First-principles data

bare Co(0001) slab, surface Co atom (bonded to 9 Co, and to Al of the adsorbate; level with the adsorbate-free surface's top heavy atom; one of 3 alike) beside reacted AlMe3 (split into CH3Al (on Co) and 2 × CH3 (on Co)), coverage 1.19 per nm²
functional: PBEsol ΔSCF on r²SCAN+rVV10 geometries
remark: its lab check passed, but had no case like this; other products may be lower; about the mean of a spin-split line
Co 2p3/2 relative binding energy (substrate line set to zero): -0.16 eV

pristine CoSi₂(111) terminated by a complete Si–Co–Si triple layer, surface Co atom (bonded to 7 Si, and to Se of the adsorbate; 0.4 Å below the adsorbate-free surface's top heavy atom) beside intact adsorbed H2Se, coverage 0.91 per nm²
functional: RPBE ΔSCF on r²SCAN+rVV10 geometries
remark: its lab check passed, but had no case like this; at best metastable, as a reacted form is lower
Co 2p3/2 relative binding energy (substrate line set to zero): -0.20 eV

bare Ir(111) slab, Co atom (in C6H5CoO; bonded to 6 C, and to 3 Ir of the surface) of the adsorbed product of the step CoCp(CO)2 → Co(C5H5)(CO)* + CO*, coverage 0.98 per nm²
functional: r²SCAN ΔSCF on r²SCAN+rVV10 geometries
remark: not checked against measurements; the product may have lower forms; less sure for a transition metal in a compound
core-level Co 2p3/2 binding-energy shift (relative to Co bonded to 7 C in gaseous CoCp(CO)2, after adding the adsorbate-free surface's work function): -2.23 eV
initial-state part of the Co 2p3/2 shift (relative to Co bonded to 7 C in gaseous CoCp(CO)2, after adding the adsorbate-free surface's work function): 1.08 eV
final-state (screening) part of the Co 2p3/2 shift (relative to Co bonded to 7 C in gaseous CoCp(CO)2, after adding the adsorbate-free surface's work function): -3.31 eV

gaseous dicobalt octacarbonyl (Co2(CO)8), Co atom (bonded to 5 C and Co; one of 2 alike), isolated molecule
functional: r²SCAN ΔSCF on r²SCAN+rVV10 geometries
remark: less sure for a transition metal in a compound
core-level Co 2p3/2 binding-energy shift (relative to Co bonded to 7 C in gaseous CoCp(CO)2): 0.81 eV
initial-state part of the Co 2p3/2 shift (relative to Co bonded to 7 C in gaseous CoCp(CO)2): 1.54 eV
final-state (screening) part of the Co 2p3/2 shift (relative to Co bonded to 7 C in gaseous CoCp(CO)2): -0.73 eV

bare Ru(0001) slab, Co atom (in C5H5Co; bonded to 5 C, and to 3 Ru of the surface) of the adsorbed product of the step Co(C5H5)(CO)* → Co(C5H5)* + CO* (earlier: CoCp(CO)2 dissociates at its bond to CO), coverage 0.99 per nm²
functional: r²SCAN ΔSCF on r²SCAN+rVV10 geometries
remark: not checked against measurements; not fully relaxed in its magnetic state; may be in another magnetic state; the product may have lower forms; less sure for a transition metal in a compound
core-level Co 2p3/2 binding-energy shift (relative to Co bonded to 7 C in gaseous CoCp(CO)2, after adding the adsorbate-free surface's work function): -3.00 eV
initial-state part of the Co 2p3/2 shift (relative to Co bonded to 7 C in gaseous CoCp(CO)2, after adding the adsorbate-free surface's work function): 0.41 eV
final-state (screening) part of the Co 2p3/2 shift (relative to Co bonded to 7 C in gaseous CoCp(CO)2, after adding the adsorbate-free surface's work function): -3.41 eV